The reaction HF(g) → HF(surface, split or whole) on α-quartz SiO2(10-10) with 7.6 vicinal silanols per nm², after adsorbing 4.6 HF per nm² (in-plane supercell area: 1.31 nm2) was studied in RPA@PBEsol//r2SCAN+rVV10 (remark: not checked against measurements), where its mean reaction energy between zero coverage and this coverage equals -0.69 eV.